Compound	Space group	System	Functional	Remark	Result	measured
BaMnFeAs2	I-4m2	-	r2SCAN meta-GGA	doubtful	density of states within about 0.4 eV of the Fermi energy 0.633 states/eV per atom; spin polarization around the Fermi energy -13.97 %	-
CdFe₂O₄	I4₁/amd	neutral Fe vacancy defect, supercell of 28 atoms	HSE06 hybrid DFT	-	calculated widest band gap in the vicinity of the Fermi level 0.823 eV; calculated occupied-unoccupied gap 0.000 eV; net μ_spin per cell 2 μ_B; largest atomic spin magnetic moment 4.202 μ_B	CdFe2O4 (Fd-3m): band gap 2.3 eV (n-type)
CaMnCl6	-	neutral Cl vacancy in a sheet, 32-atom cell	DFT (PBEsol)	-	ionization potential 6.75 eV	-
CoPd₂PtNi₈B₄	Cm	-	HSE06 hybrid DFT	-	calculated Eg 0.00 eV	-
PdCo2Ge2	P4/mbm	(100) surface, 10.2 Å film	PBEsol+DMFT	-	maximum PM-phase persistent d-shell moment 1.009 μ_B; maximum instantaneous local moment of a d shell 1.639 μ_B; quasi-particle mass in units of the bare band mass 2.269	-
BaAs₂O₆	C2/c	substitutional P impurity at the As site (6-fold site), substituted fraction x = 1/8	HSE06 hybrid DFT	-	calculated widest band gap in the vicinity of the Fermi level 5.115 eV; calculated occupied-unoccupied gap 5.115 eV	-
Ca₂Ni	Cmcm	(001) surface plane, 6.0 Å thick film	DFT (PBEsol)	-	electron work function 2.46 eV	-
BaSbAs₂	C2/m	neutral H in an interstitial position, supercell of 32 atoms	HSE06 hybrid DFT	-	density of states within about 0.4 eV of the Fermi energy 0.213 states/eV per atom	-
YPd₂ZnGa₂	P3̄m1	(112̄0) surface plane, 8.5 Å thick film	mBEEF	-	electron work function 4.37 eV	-
Ru₄Rh₃	P6₃/m	-	PET-OMat-S (machine-learned potential)	-	average volume per atom 13.9 A^3/atom	-
PdAg₃	P6₃/mmc	(101̄1) surface plane, 10.1 Å thick film	r2SCAN+D3(BJ)	-	density of states within about 0.2 eV of the Fermi energy 0.239 states/eV per atom	-
HfTaVC₂	R3m	(112̄0) surface plane, 7.8 Å thick film	DFT (PBEsol)	-	electron work function 3.38 eV	-
Ba₂Mg₂Ga	P1̄	substitutional Cd impurity at the Ga site, substituted fraction x = 1/6	r2SCAN meta-GGA	-	unit-cell parameter a 7.122 angstrom; lattice parameter b 7.126 angstrom; unit-cell edge length c 8.083 angstrom; mean distance between the dopant and its 4 nearest neighbours 2.981 angstrom; change in cell volume per atom 1.246 %	-
Bi₄Sb₂SeTe₈	-	neutral Bi vacancy defect (next to 2 Se and 4 Te) in a sheet, supercell of 30 atoms	DFT-LDA	-	calculated occupied-unoccupied gap 0.000 eV	-
Cu5Ge	C2/m	(100) surface, 7.6 Å film	r2SCAN meta-GGA	-	electron work function 4.17 eV	-
CsHgBrI₂	P2₁/m	(100) surface plane, 7.8 Å thick film	DFT-LDA	-	E_vac − E_CBM 3.55 eV	-
Ta₃Ag₂	-	slab model of the (110) surface, around 7 Å in thickness	HSE12s	-	density of states within about 0.2 eV of the Fermi energy 0.541 states/eV per atom	-
GaB₂P₃	Imm2	(100) surface plane, 5.1 Å thick film	r2SCAN meta-GGA	-	ionization potential 5.79 eV	-
Na₃Ba₃PBi₂	P6̄2m	(101̄0) surface plane, 21.7 Å thick film	HSE06 hybrid DFT	-	ionization potential 3.12 eV	-
TiTa₂Mo₅	I4/mmm	neutral Ti-on-Mo antisite (next to 8 Mo), supercell of 32 atoms	HSE03	-	density of states within about 0.4 eV of the Fermi energy 0.824 states/eV per atom	-
Sc₄ZrN₄	I4/m	(001) surface plane, 8.9 Å thick film	DFT (PBEsol)	-	surface energy γ 1.37 J m⁻²	-
PtNi2Cu3Al6	I4mm	In substituting for Al (next to 6 Al, 2 Cu, 4 Ni and 2 Pt), 4.17% In	DFT-LDA	-	density of states within about 0.4 eV of the Fermi energy 0.280 states/eV per atom	-
FeCo₄Ni₄	I4/mmm	-	rev-vdW-DF2	-	magnetization M 1.28 μB/atom	-
KNaPdS₂	Cmc2₁	-	r2SCAN meta-GGA	-	average volume per atom 22.3 A^3/atom	-
Sn3Se4	-	Bi substituting for Sn (site 1 of 2) in a sheet, 1 in 12	DFT (PBEsol)	-	electron work function 5.13 eV	-
ScAg₅	P4/mmm	substitutional Zn impurity at the Ag site (next to 9 Ag and 1 Sc), substituted fraction x = 1/20	MS-PBEl	doubtful: it includes the strain energy of another functional's geometry	energy of substitution -0.12 eV	-
Ca₂VN₃	Cmc2₁	neutral interstitial N, supercell of 36 atoms	HSE06 hybrid DFT	-	calculated widest band gap in the vicinity of the Fermi level 2.389 eV; calculated occupied-unoccupied gap 2.389 eV; net μ_spin per cell 1 μ_B; largest atomic spin magnetic moment 0.250 μ_B	-
Pd8GaTe2	P-1	(001) surface, 12.7 Å film	rev-vdW-DF2	doubtful: it includes the strain energy of another functional's geometry	surface energy γ 0.80 J m⁻²	-
Cs2Rb2K4Pd3PtTe8	P1	-	DFT (PBEsol)	doubtful	average electron effective mass 0.46 m0	-
YFBr₂	P6₃/mmc	two-dimensional crystal, number of layers: 2	HSE06+D3	-	mean nearest-neighbour distance 2.637 angstrom; vertical distance between the top and bottom atoms 11.09 angstrom; mean spacing of neighbouring layers 7.242 angstrom	-
Na₆AsPS₈	Pm	-	DFT-LDA	doubtful: it includes the strain energy of another functional's geometry	E_f -0.83 eV/atom	-
TaW₆	R3̄	-	PET-OMat-S (machine-learned potential)	-	bulk modulus K 279 GPa	-